At the MACE-MPA-0 (machine-learned potential) level, Ta$_2$MoOs (space group Fm$\bar{3}$m, No. 225) (lattice fixed to that of Ta$_2$MoFe) shows an isotropic aggregate V$_P$ of 6.179 km/s, a S-wave velocity of the polycrystalline material of 3.118 km/s and an elastic Debye temperature θ$_D$ of 415.8 K. According to SevenNet-0 (machine-learned potential), Ti$_3$GeO (space group Pm$\bar{3}$m, No. 221) (lattice fixed to that of Ti$_3$PbO) has an isotropic aggregate V$_P$ of 5.237 km/s, a S-wave velocity of the polycrystalline material of 2.562 km/s and an elastic Debye temperature θ$_D$ of 346.4 K.